Calculated properties

LAK + defect scattering theory run on tetragonal WSi₂ in I4/mmm, off-center substitutional O at the Si site (remark: not checked against measurements; only the initial slope, as a whole at.% may add far less; may not be converged with the cell's size) finished: residual resistivity in the dilute limit (averaged over directions) = 75.4 μΩ cm per at.%